DFT results

When ULi2O3 (No. 65) is calculated with r²SCAN+U, the shortest Li–O distance is 1.88 Å and the shortest U–O distance is 2.24 Å.